Q: What does r²SCAN give for Ag substituting for Ni at the Σ5 (310)[001] symmetric tilt grain boundary in CsCl-type NiAl (one solute atom per 0.78 nm²) (remark: not checked against measurements)?
A: The impurity segregation energy at the most favourable site with respect to a substitutional lattice site in bulk NiAl (negative = exothermic) is -0.82 eV.